DFT results

| Crystal | Symmetry | Theory | Result |
|---|---|---|---|
| tetragonal Sr5AgGa2 | I4/mcm, #140 | r²SCAN | worst-axis ρ_0λ 41.5 ×10⁻¹⁶ Ω m² |
| orthorhombic Pt6Zn5Ga | Immm, #71 | r²SCAN | worst-axis ρ_0λ 17.4 ×10⁻¹⁶ Ω m² |
| monoclinic Ca3Ag2Zn4 | C2/m, #12 | r²SCAN | worst-axis ρ_0λ 27.6 ×10⁻¹⁶ Ω m² |
| hexagonal Zr3Co2RhGa3 | P-62m, #189 | r²SCAN | worst-axis ρ_0λ 25.9 ×10⁻¹⁶ Ω m² |
| tetragonal Sr2PdAu3Ge4 | P-4m2, #115 | r²SCAN | worst-axis ρ_0λ 29.0 ×10⁻¹⁶ Ω m² |
| orthorhombic Sc5Cr2C7 | Cmmm, #65 | r²SCAN | worst-axis ρ_0λ 108 ×10⁻¹⁶ Ω m² |
| monoclinic La3PtNTe | P21/m, #11 | r2SCAN+rVV10 | worst-axis ρ_0λ 219 ×10⁻¹⁶ Ω m² |
| tetragonal Ta4CuGe | I422, #97 | r²SCAN | worst-axis ρ_0λ 26.3 ×10⁻¹⁶ Ω m² |
| tetragonal La5GaAl2 | I4/mcm, #140 | r²SCAN | worst-axis ρ_0λ 41.3 ×10⁻¹⁶ Ω m²; spin polarisation of the current 11 % |
| monoclinic Ca6LaZn2 | C2/m, #12 | r²SCAN | worst-axis ρ_0λ 42.1 ×10⁻¹⁶ Ω m² |
| rhombohedral NaHg6F12 | R-3, #148 | r²SCAN | worst-axis ρ_0λ 60.0 ×10⁻¹⁶ Ω m² |
| LaNi2SnGe | P4/nmm | r²SCAN | worst-axis ρ_0λ 21.5 ×10⁻¹⁶ Ω m² |
| monoclinic HfPd2Au2 | C2/m, #12 | r²SCAN | worst-axis ρ_0λ 21.0 ×10⁻¹⁶ Ω m² |
| LaRhAuGe2 | P4/nmm | r²SCAN | worst-axis ρ_0λ 20.2 ×10⁻¹⁶ Ω m² |
| tetragonal NbV3Cr4 | P4/mmm, #123 | r²SCAN | worst-axis ρ_0λ 7.55 ×10⁻¹⁶ Ω m²; spin polarisation of the current -22 % |
| orthorhombic CaAu2Al5 | Immm, #71 | r²SCAN | worst-axis ρ_0λ 21.4 ×10⁻¹⁶ Ω m² |
| Ba2PtSi | P21/m | r²SCAN | worst-axis ρ_0λ 124 ×10⁻¹⁶ Ω m² |
| tetragonal Ca2ScAu4Ga3 | P-4m2, #115 | r²SCAN | worst-axis ρ_0λ 28.8 ×10⁻¹⁶ Ω m² |
| monoclinic Sr2In3Ge2 | C2/m, #12 | r²SCAN | worst-axis ρ_0λ 24.2 ×10⁻¹⁶ Ω m² |
| Ag2Au3Ga2 | C2/m | r²SCAN | worst-axis ρ_0λ 14.8 ×10⁻¹⁶ Ω m² |
| HfNi9Al2 | P4/mmm | r²SCAN | worst-axis ρ_0λ 27.5 ×10⁻¹⁶ Ω m²; spin polarisation of the current 6 % |
| VRuRh | P3m1 | r²SCAN | worst-axis ρ_0λ 24.1 ×10⁻¹⁶ Ω m²; spin polarisation of the current 10 % |
| Ba2Au3In | Fmmm | r²SCAN | worst-axis ρ_0λ 27.5 ×10⁻¹⁶ Ω m² |
| orthorhombic CoCrSe3 | Cmc21, #36 | r²SCAN | worst-axis ρ_0λ 53.2 ×10⁻¹⁶ Ω m²; spin polarisation of the current 18 % |